Simulation summary

| Crystal | System | Method | Remark | Result |
|---|---|---|---|---|
| F⁻-induced cleavage of the Si-C bond of SiF3-C2H5 in water (cluster model of an as-deposited or plasma-treated low-k film) | 3 further explicit waters, etchant at 1 mol/L, associative path | LC-ωPBE-D3(BJ)/SMD//B3LYP-D4 | this method missed its lab check; the change with temperature is unreliable | common logarithm of the transition-state theory (TST) rate per bond per second in 1 molar etchant at 80 °C -8.1 |
| Ge–H bond of Ge(GeH3)3–H, a germanium cluster model, cleaved by HF2⁻ with NH4⁺ in water | 3 further explicit waters, etchant at 1 mol/L, its parts already together, direct path with no adduct | ωB97M-V/C-PCM//B3LYP-D4 | this method missed its lab check; the change with temperature is unreliable; ωB97M-V's barriers for Ge and SiGe are far above those from measured etch rates | per-bond log10 TST rate (rate in s⁻¹) for 1 M preassociated etchant at T = 80 °C -10.3 |
| Si-O bond-breaking step in wet etching of SiO2 (modeled by the Si(OH)F2-OSiH3 cluster) by liquid water | 4 further explicit waters, in pure water, associative path | ωB97M-V/C-PCM//B3LYP-D4 | this method missed its lab check; the change with temperature is unreliable | log10 of the Eyring rate constant per bond (s⁻¹) in pure water at 80 °C 3.0; log10 of the Eyring rate constant per bond (s⁻¹) in pure water at 160 °C 2.9 |
| NH3-promoted Si–N hydrolysis of the silicon nitride model cluster Si(NHSiH3)F2-NHSiH3 in water | 3 further explicit waters, etchant at 1 mol/L, associative path | r²SCAN-D4/SMD//B3LYP-D4 | this method missed its lab check; the change with temperature is unreliable; ωB97M-V's Si-N barriers are far below those from measured etch rates | common logarithm of the transition-state theory (TST) rate per bond per second in 1 molar etchant at 80 °C 6.2 |
| F⁻-induced Si–Si bond scission in the silicon model cluster SiH2(SiH3)–SiH3 in water | 4 further explicit waters, etchant at 1 mol/L, associative path | PBE0-D3(BJ)/SMD//B3LYP-D4 | this method missed its lab check; the change with temperature is unreliable | common logarithm of the transition-state theory (TST) rate per bond per second in 1 molar etchant at 80 °C -4.8 |
| the aqueous cleavage of the Sn-O bond of Sn(OH)3-OSn(OH)3 (a cluster model of SnO2) by H2PO4⁻ | 3 further explicit waters, etchant at 1 mol/L, a path on which the metal first binds the new group | PBE0-D3(BJ)/SMD//B3LYP-D4 | this method missed its lab check; the change with temperature is unreliable; rough, as its top isn't a saddle; the metal has fewer neighbors than in many solids, so may react far more easily than its film; the metal may hold too few waters; ωB97M-V's barriers on metals are below measured ones; forms with a further bridge, which can be much lower, were left out | common logarithm of the transition-state theory (TST) rate per bond per second in 1 molar etchant at 80 °C 7.6; common logarithm of the transition-state theory (TST) rate per bond per second in 1 molar etchant at 160 °C 8.6 |
| acid hydrolysis of the Si–C bond in SiF3-CH2Si(OH)3 (a cluster model of SiC or SiCO) by H3O⁺ in aqueous solution | 3 further explicit waters, etchant at 1 mol/L, associative path | ωB97M-V/C-PCM//B3LYP-D4 | this method missed its lab check; the change with temperature is unreliable; probably too high, as the hydronium must stay beside the bond | common logarithm of the transition-state theory (TST) rate per bond per second in 1 molar etchant at 80 °C -18.3; common logarithm of the transition-state theory (TST) rate per bond per second in 1 molar etchant at 160 °C -14.7 |
| splitting of the silicon–bromine bond of Si(SiH3)3–Br (a cluster mimicking silicon etched with a halogen) by HF2⁻ in water | 3 further explicit waters, etchant at 1 mol/L, associative path | ωB97M-V/C-PCM//B3LYP-D4 | this method missed its lab check; the change with temperature is unreliable; rough, as its top isn't a saddle | common logarithm of the transition-state theory (TST) rate per bond per second in 1 molar etchant at 80 °C 8.4 |
| aqueous cleavage of the Si-O bond of Si(OSi(OH)3)F2-OSi(OH)3 (a cluster model of SiO2) by acid hydrolysis with H3O⁺ | 3 further explicit waters, etchant at 1 mol/L, associative path | PBE0-D3(BJ)/SMD//B3LYP-D4 | this method missed its lab check; the change with temperature is unreliable; probably too high, as the hydronium must stay beside the bond | common logarithm of the transition-state theory (TST) rate per bond per second in 1 molar etchant at 80 °C -0.5; common logarithm of the transition-state theory (TST) rate per bond per second in 1 molar etchant at 160 °C 0.1 |
| the aqueous cleavage of the Si-O bond of SiH(GeH3)2-OH (a cluster model of SiGe) by acid hydrolysis with H3O⁺ | 3 further explicit waters, etchant at 1 mol/L, associative path | r²SCAN-D4/SMD//B3LYP-D4 | this method missed its lab check; the change with temperature is unreliable; probably too high, as the hydronium must stay beside the bond | common logarithm of the transition-state theory (TST) rate per bond per second in 1 molar etchant at 80 °C 3.1; common logarithm of the transition-state theory (TST) rate per bond per second in 1 molar etchant at 160 °C 3.1 |
| the aqueous oxidation of the Si-Si bond of Si(SiH3)F2-SiH3 (a cluster model of silicon) by H2O2 | 2 further explicit waters, etchant at 1 mol/L, multistep oxidation | DLPNO-CCSD(T)/CBS//B3LYP-D4 plus ωB97M-V/SMD solvation | this method missed its lab check; the change with temperature is unreliable | common logarithm of the transition-state theory (TST) rate per bond per second in 1 molar etchant at 80 °C -0.5 |
| Hf-N bond breaking at the oxidized surface of hafnium nitride (modeled by the cluster HfF3-NH2) by an aqueous F⁻ etchant | 3 further explicit waters, etchant at 1 mol/L, a path on which the metal first binds the new group | ωB97M-V/C-PCM//B3LYP-D4 | this method missed its lab check; the change with temperature is unreliable; the metal has fewer neighbors than in many solids, so may react far more easily than its film; the metal may hold too few waters; ωB97M-V's barriers on metals are below measured ones | common logarithm of the transition-state theory (TST) rate per bond per second in 1 molar etchant at 80 °C 5.4 |
| Si-Si bond cleavage in Si(SiH3)(OH)2-SiH3 (a cluster model of silicon) by HF2⁻ in aqueous solution | 6 further explicit waters, etchant at 1 mol/L, associative path | PBE0-D3(BJ)/SMD//B3LYP-D4 | this method missed its lab check; the change with temperature is unreliable | common logarithm of the transition-state theory (TST) rate per bond per second in 1 molar etchant at 80 °C 2.9 |
| oxidation of Si(GeH3)3-GeH3 (cluster model of SiGe) at the Si-Ge bond by CH₃CO₃H in the presence of HF in water | 3 further explicit waters, etchant at 1 mol/L, its parts already together, one-step oxidation | r²SCAN-D4/SMD//B3LYP-D4 | this method missed its lab check; the change with temperature is unreliable; ωB97M-V's barriers for Ge and SiGe are far above those from measured etch rates | per-bond log10 TST rate (rate in s⁻¹) for 1 M preassociated etchant at T = 80 °C -2.7 |
| the aqueous oxidation of the Ge-Ge bond of GeH(GeH3)(OH)-GeH3 (a cluster model of germanium) by H2O2 with F⁻ | 3 further explicit waters, etchant at 1 mol/L, its parts already together, one-step oxidation | r²SCAN-D4/SMD//B3LYP-D4 | this method missed its lab check; the change with temperature is unreliable; ωB97M-V's barriers for Ge and SiGe are far above those from measured etch rates | per-bond log10 TST rate (rate in s⁻¹) for 1 M preassociated etchant at T = 80 °C -2.6 |
| NH4⁺-assisted cleavage by F⁻ of the Si–Ge bond in a SiH2(OH)-GeH3 cluster representing SiGe in water | 3 further explicit waters, etchant at 1 mol/L, its parts already together, associative path | r²SCAN-D4/SMD//B3LYP-D4 | this method missed its lab check; the change with temperature is unreliable; ωB97M-V's barriers for Ge and SiGe are far above those from measured etch rates | per-bond log10 TST rate (rate in s⁻¹) for 1 M preassociated etchant at T = 80 °C 5.6 |